Computed values

We ran DFT-r2SCAN on an antimony substitutional on silicon in low quartz (SiO2) and found that its Bader charge of the Sb atom (defect charge +1) is 3.08 e, its Bader charge of the Sb atom (defect charge 0) is 2.48 e and its Bader charge of the Sb atom (defect charge -1) is 2.07 e.

When an antimony substitutional on aluminum in Al7BN8 in Cm, #8 (ordered compound, not a random alloy, Wyckoff site 4b, 4 × N at d_avg = 1.90 Å) is calculated with DFT-r2SCAN, the Bader charge of the Sb atom (defect charge +2) is 2.36 e, the Bader charge of the Sb atom (defect charge +1) is 1.85 e, the Bader charge of the Sb atom (defect charge 0) is 1.44 e, the Bader charge of the Sb atom (defect charge -2) is 0.32 e and the Bader charge of the Sb atom (defect charge -3) is -0.27 e.

When Sb on Te's site in α-As2Te3 in C2/m (on the 4i site with 3 As neighbours at a mean 2.82 Å) is calculated with r2SCAN+rVV10, the Bader charge of the Sb atom (defect charge +1) is 0.35 e and the Bader charge of the Sb atom (defect charge -1) is 0.21 e.

We ran DFT-r2SCAN on Sb on Al's site in zinc-blende AlAs in F-43m and found that its Bader charge of the Sb atom (defect charge +2) is 0.60 e, its Bader charge of the Sb atom (defect charge +1) is 0.58 e and its Bader charge of the Sb atom (defect charge 0) is 0.57 e.

When an antimony substitutional on tungsten in 2H-WSe2 in P63/mmc, #194 is calculated with r2SCAN+rVV10, the Bader charge of the Sb atom (defect charge 0) is 1.09 e, the Bader charge of the Sb atom (defect charge -1) is 1.09 e and the Bader charge of the Sb atom (defect charge -2) is 1.05 e.

When an antimony substitutional on aluminum in zinc-blende AlP is calculated with DFT-r2SCAN, the Bader charge of the Sb atom (defect charge +2) is 0.86 e, the Bader charge of the Sb atom (defect charge +1) is 0.79 e and the Bader charge of the Sb atom (defect charge 0) is 0.75 e.